{"formula": "glassy InGaZnO4", "case": "H atom (neighbours Ga at 1.64 Å (which has 4 O), In at 2.07 Å (5 O); nearest O at 2.49 and 2.49 Å) at an O vacancy holding one H (charge 0; as H on metal; the missing O was bonded to 2 In, 1 Ga and 1 Zn; nearest metals Ga at 2.1 Å, In at 2.2 Å, Zn at 2.3 Å, In at 2.3 Å and Zn at 3.3 Å)", "xc": "r2SCAN", "remark": "a learned potential made the glass; the structure isn't a minimum in HSE06; it may ionize in a larger cell; this form is never the stable one in HSE06", "local s spin magnetization inside the PAW sphere [electrons]": 0.009}